Simulation summary

Crystal & Space group & Case & measured & Method & Remark & Result \\
\hline
Mo6As5P & No. 189 & - & - & SCAN+rVV10 & - & density of states within about 0.4 eV of the Fermi energy 0.404 states/eV per atom; formation energy referenced to the P-6m2 phases of MoP and MoAs 5.791 meV per atom \\
WMoTe4 & No. 160 & - & - & hybrid DFT (HSE06) & - & calculated band gap Eg 1.3 eV \\
Nb2ReZn & No. 123 & - & - & BLYP & - & elastic stiffness constant C13 152.2 GPa; elastic stiffness constant C33 149.9 GPa; elastic stiffness constant C44 73.02 GPa; Poisson's ratio (Voigt–Reuss–Hill average) 0.371; isotropic aggregate VP 4.564 km s⁻¹; transverse acoustic velocity vT in polycrystalline form 2.069 km s⁻¹ \\
TaNb2Co6Ga3 & Immm & - & - & hybrid DFT (HSE06) & - & density of states within about 0.4 eV of the Fermi energy 0.290 states/eV per atom; electron spin polarization in an energy window around EF -15.57 %; largest atomic spin magnetic moment 1.444 μ_B; formation energy referenced to the Fm-3m phases of TaCo2Ga and NbCo2Ga 0.738 meV per atom \\
TiAg2 & No. 65 & - & - & DFT (PBEsol) & - & ρ 8.695 g/cc; average nearest-neighbour interatomic distance 2.819 angstrom; lattice constant a 4.078 angstrom; cell parameter along the b axis 12.22 angstrom; lattice parameter c 4.041 angstrom; average Ag-site bond length (12 nearest neighbors) 2.878 angstrom \\
Y4SeO3F4 & No. 107 & - & - & DFT (PBEsol) & doubtful & directional harmonic mean hole mass ⟨1/mh*⟩⁻¹ 0.748 m_e \\
wurtzite ZnS & No. 186 & pressurized to 6 GPa & ZnS (wurtzite 2H, P63mc) at ambient pressure: density 4.09 g/cm³ (X-ray density); ZnS (wurtzite, P63mc) at ambient pressure: a = 3.82, c = 6.238 Å & DFT (r2SCAN) & - & lattice constant a 3.719 angstrom; lattice parameter c 6.123 angstrom; ρ 4.413 g/cc; average nearest-neighbour interatomic distance 2.283 angstrom; shortest S–X distance (X in the first shell) 2.283 angstrom; first-shell S bond distance (max.) 2.284 angstrom \\
V4NbGe4 & No. 87 & - & - & hybrid DFT (HSE06) & - & formation energy per atom 0.0 eV/atom \\
KAlTe2 & C2 & - & - & DFT (PBEsol) & - & formation energy per atom -0.7 eV/atom \\
Cu2B2STe3 & No. 5 & - & - & DFT-LDA & - & directional harmonic mean hole mass ⟨1/mh*⟩⁻¹ 0.222 m_e \\
HfPt2Se5Te & P3m1 & -2.4% biaxial strain in the (0001) plane & - & rVV10 & - & lowest q = 0 optical phonon frequency ν_opt (minus sign if imaginary) 19.38 cm^-1 \\
chalcopyrite GaAlP2 & - & - & - & mBEEF & - & volume per atom 20 Å^3/atom \\
SnGe2Si5 & Pmm2 & -2.4% biaxial strain in the (100) plane & - & DFT (PBEsol) & - & strain energy 13.60 meV per atom; ⟨σ∥⟩ (tension positive) -3.969 GPa \\
YbHgSn & No. 186 & -2% (0001) biaxial strain & - & DFT (PBEsol) & without LO-TO splitting & highest-frequency Γ mode without LO–TO splitting 154 cm^-1 \\
ZnCd3Te4 & No. 25 & - & - & DFT (PBEsol) & - & volume per atom 32 Å^3/atom \\
CsInW2O8 & P-3m1 & -2% biaxial strain in the (10-10) plane & - & DFT (PBEsol) & without LO-TO splitting & highest-frequency Γ mode without LO–TO splitting 1005 cm^-1 \\